diffusion of the pair of substitutional Cl and a vacancy on Ti sites along the (131) twin boundary in C54 TiSi2, with a the shortest axis and c the longest by DFT (r2SCAN) (remark: not checked against measurements; may depend on the cell's width; the defect's lowest form includes an antisite, and might come apart) -> energy of the defect at the boundary minus that of the same defect in bulk TiSi2 -2.00 eV
diffusion of the Ti self-interstitial along the coincidence interface of C54 TiSi2(001) with Ru(0001), matched at 1:3 surface cells, rotated by 29.9°, Ru strained by 2% and 1.4%, with a the shortest axis and c the longest by DFT (PBEsol) (remark: the same calculation in r2SCAN missed its lab check; an idealized interface; metastable, as the host can rebuild around the defect; the defect's lowest form includes an antisite, and might come apart) -> energy of the defect at the boundary minus that of the same defect in bulk TiSi2 -0.28 eV